Calculated properties

## Dy2RhAg (Fm-3m)
r²SCAN results
remark: 4f moments left out
net magnetization: 0.00 μB/atom

## orthorhombic NaAlAs4 (Pnma, #62)
HSE06 results
calculated Eg: 0.78 eV